First-principles data

When a C atom (in C7H5CoO2; bonded to O and Co, and to O of the surface) of reacted CoCp(CO)2 (inserted into a surface Si-O bond) on dried amorphous SiO₂ surface with strained, exposed Si and a free OH density of 1.4 nm⁻² (coverage 0.69 per nm²) is calculated with r2SCAN on r2SCAN+rVV10 geometries (remark: one small patch, and a learned potential made the glass; the surface is metastable, as it has a lower form; other products may be lower), the ground-state Bader charge of C is 1.45 e, the Bader charge of C with the core hole (hole charge included) is 0.55 e and the number of electrons gained by the adsorbate on core-hole formation from Bader analysis, which overestimates the charge transfer is 0.71.